{"formula": "amorphous indium gallium zinc oxide with an atomic ratio of In:Ga:Zn = 4:2:3", "case": "O atom (bonded to 1 In and 3 Ga at 1.90 to 2.36 Å), defect-free quenched configuration #3", "xc": "r2SCAN with semicore states", "remark": "such values missed their lab check; a learned potential made the glass", "¹⁷O quadrupolar coupling constant C_Q [MHz]": -2.39}
{"formula": "C2H6 on θ-TaN(0001) with a full NH layer in place of the next N layer", "case": "1.12 intact molecules per nm²", "xc": "rev-vdW-DF2", "remark": "not checked against measurements; an idealized termination", "binding energy to the surface (negative if bound) [eV]": -0.21}
{"formula": "formation of CCHCHCC* and H* from CHCHCHCC* on the Mo/N-terminated β-Mo2N(001) slab", "xc": "harmonic transition-state theory on optB88-vdW//rev-vdW-DF2", "remark": "the same calculation in rev-vdW-DF2 missed its lab check on barriers", "200 °C forward rate constant, log10(k/s⁻¹)": 4.2, "300 °C forward rate constant, log10(k/s⁻¹)": 5.9, "400 °C forward rate constant, log10(k/s⁻¹)": 7.1, "log10 of the reverse rate constant in s⁻¹ at 300 °C, per site at unit coverages": 6.5}
{"formula": "one Ru atom on free-standing monolayer 1H-MoSe2 with O in place of one Se of the upper face", "xc": "HSE06+rVV10 on r2SCAN+rVV10 geometries", "remark": "not checked against measurements; a trap on the path costs more to leave; from below, a trap on the path costs more to leave; assumes that the spin changes freely", "penetration barrier from above, relative to the landing site [eV]": 1.20, "energy barrier for penetration through the sheet from below, measured from the landing site [eV]": 1.32}
{"formula": "the reaction CH3CHO* → CH2CHO* + H* on Cu(111)", "xc": "harmonic transition-state theory on optB88-vdW//rev-vdW-DF2", "remark": "the same calculation in rev-vdW-DF2 missed its lab check on barriers", "200 °C forward rate constant, log10(k/s⁻¹)": 2.0, "300 °C forward rate constant, log10(k/s⁻¹)": 3.6, "400 °C forward rate constant, log10(k/s⁻¹)": 4.8, "log10 of the reverse rate constant in s⁻¹ at 300 °C, per site at unit coverages": 6.6, "log₁₀ of the surface reaction probability per collision from the gas phase at 300 °C": -8.9}
{"formula": "Ruddlesden–Popper Ba3Zr2O7", "xc": "r2SCAN+rVV10 with PBEsol's Born charges and ε∞", "remark": "functionals give different space groups", "static dielectric constant κ (at 0 K)": 36.1}
{"formula": "(Li, Si)-codoped w-GaN with Li on 2.08% and Si on 4.17% of cation sites", "case": "zero pressure, one Ga45Si2LiN48 SQS", "xc": "PBEsol", "remark": "not checked against measurements", "open-circuit longitudinal sound velocity along the c axis [km s⁻¹]": 8.00}
{"formula": "gaseous SeO", "case": "name: selenium monoxide", "xc": "ωB97M-V//ωB97X-D3(BJ)", "Se 4p contribution to the orbital occupied by the extra electron at the optimized anion geometry [%]": 62, "O 2p contribution to the orbital occupied by the extra electron at the optimized anion geometry [%]": 35, "root-mean-square (RMS) radius of the orbital occupied by the extra electron in the geometry-optimized anion [angstrom]": 1.7}